Crystal  Space group  System  Method  ⟨δ⟩ relative to CaSnO3 or SnO2 [mm/s]
GdV6Sn6  P6/mmm  119Sn Mössbauer spectrum  DFT-r2SCAN  1.80
Sn5GeTe7  C2/m  Mössbauer hyperfine parameters of 119Sn  r2SCAN+rVV10  3.09
Ni12Sn3Ge  P4/mmm  Mössbauer hyperfine parameters of 119Sn  DFT-r2SCAN  1.41
Y6Al2Sn  Immm  Mössbauer hyperfine parameters of 119Sn  DFT-r2SCAN  1.78
Ba2Ag4Sn3Ge  P-4m2  119Sn Mössbauer spectrum  DFT-r2SCAN  2.07
Ba6Cu2Sn7  C2/m  Mössbauer hyperfine parameters of 119Sn  DFT-r2SCAN  2.11
Sr9Sn3O2  P-3m1  Mössbauer hyperfine parameters of 119Sn  DFT-r2SCAN  1.75
Sn4Bi3  R-3m  Mössbauer hyperfine parameters of 119Sn  r2SCAN+rVV10  2.65
AuSn3As  C2/m  Mössbauer hyperfine parameters of 119Sn  r2SCAN+rVV10  2.36
Mg5Pd2Sn4  Pbam  Mössbauer hyperfine parameters of 119Sn  DFT-r2SCAN  2.27
RuSn6Bi2  P-62m  Mössbauer hyperfine parameters of 119Sn  r2SCAN+rVV10  2.57
Co3Sn2Se2  R-3m  119Sn Mössbauer spectrum  DFT-r2SCAN  2.11
Y5Sn4  Pnma  119Sn Mössbauer spectrum  DFT-r2SCAN  1.83
Mg4Ni5Sn6  R3m  119Sn Mössbauer spectrum  DFT-r2SCAN  1.79
La2MgAg4Sn3  P-4m2  Mössbauer hyperfine parameters of 119Sn  DFT-r2SCAN  1.77
LiSn2SeS3  R-3m  Mössbauer hyperfine parameters of 119Sn  DFT-r2SCAN  1.95
Sn5F12  P21/c  119Sn Mössbauer spectrum  DFT-r2SCAN  2.94
SrCa6Sn3N2  Cmmm  Mössbauer hyperfine parameters of 119Sn  DFT-r2SCAN  1.92
Sr3Mg4Sn4  Immm  Mössbauer hyperfine parameters of 119Sn  DFT-r2SCAN  1.81
AgSn3Te4  P2/c  Mössbauer hyperfine parameters of 119Sn  r2SCAN+rVV10  3.20
Sn2WO5  P2_1/c  Mössbauer hyperfine parameters of 119Sn  r2SCAN+rVV10  3.16
BaSn5Te6  C2/m  Mössbauer hyperfine parameters of 119Sn  r2SCAN+rVV10  3.60
MgSn4Te5  R-3m  Mössbauer hyperfine parameters of 119Sn  r2SCAN+rVV10  3.56
Ba3InAlSn2  Imm2  Mössbauer hyperfine parameters of 119Sn  DFT-r2SCAN  1.91
La2Pt4Sn3Bi  P-4m2  Mössbauer hyperfine parameters of 119Sn  DFT-r2SCAN  1.66
La3Pt4Sn4  Immm  Mössbauer hyperfine parameters of 119Sn  DFT-r2SCAN  1.65
ScZrPt2Sn2  R3m  Mössbauer hyperfine parameters of 119Sn  DFT-r2SCAN  1.55